Formula & System & Method & Minimum nonbonded C(ads)···In(surf) distance [Å] & Largest adsorption-induced change in Ru-C bond length [Å] & Largest change in C-C bond length on adsorption [Å] \\
\hline
RuCp2 adsorbed on bare bixbyite In2O3(111) & associative (non-dissociative) adsorption at 0.56 nm⁻² & r2SCAN+rVV10 & 2.89 & -0.011 & 0.011 \\